DFT results

crystal, space group, method, ΔHf [eV atom⁻¹]
Ni2InAl, "P63/mmc, hexagonal", r2SCAN meta-GGA, -0.36
cubic double perovskite Sr2NiWO6, -, r2SCAN+U, -2.62
V2Ru3Rh3, Pmmm, r2SCAN meta-GGA, -0.26
In2Sn5, "Immm, orthorhombic", r2SCAN meta-GGA, 0.15
Na2Ba4Ru2O11, "Amm2, orthorhombic", r2SCAN meta-GGA, -2.13
U3Hf2ZrN6, "C2/m, monoclinic", r2SCAN meta-GGA, -1.79
BaNiPuO6, "C2/c, monoclinic", r2SCAN+U, -2.14
La4Ti3O12, "P-1, triclinic", r2SCAN meta-GGA, -3.57